First-principles data

We ran DFT (r2SCAN) on Na2Mg2Zr8Cd3N4 (space group P3m1) and found that its formation energy is -0.9 eV/atom.
When BeB12H12 (space group P62) is calculated with DFT (r2SCAN), the formation energy is -0.2 eV/atom.
We ran r²SCAN+rVV10 on NbO(PO4) (space group P212121) and found that its formation energy is -2.7 eV/atom.
When Lu2W3O12 (lutetium tungstate) (space group R-3c) is calculated with DFT (r2SCAN), the formation energy is -2.8 eV/atom.
We ran r²SCAN+rVV10 on GdSnI8O23Cl (space group P1) and found that its formation energy is -0.7 eV/atom.
We ran DFT (r2SCAN) on Mg3Ni2 (space group P-3m1) and found that its formation energy is 0.0 eV/atom.
We ran r²SCAN+rVV10 on Zn3Ga2GeSe4S4 (space group P-4) and found that its formation energy is -0.7 eV/atom.
We ran DFT (r2SCAN) on Zr6Sn16RuTaO48 (space group P-31m) and found that its formation energy is -2.2 eV/atom.
When TaIr3PtAu (space group C2/m) is calculated with DFT (r2SCAN), the formation energy is -0.4 eV/atom.
When Sc3Zr4Ir4Cu3Sn3Sb4 (space group C2) is calculated with DFT (r2SCAN), the formation energy is -0.8 eV/atom.
We ran DFT (r2SCAN) on Ac3Pd12ThS16 (space group Fm-3) and found that its formation energy is -1.1 eV/atom.
We ran r²SCAN+rVV10 on Zn3BeO4 (space group Pmn21) and found that its formation energy is -2.0 eV/atom.